DFT results

According to DFT (r2SCAN), Li6TlIrO6 (R-3m) has an EFG Vzz (Tl) of -5.24 ×10²¹ V/m² and an EFG asymmetry (Tl) of 0.49.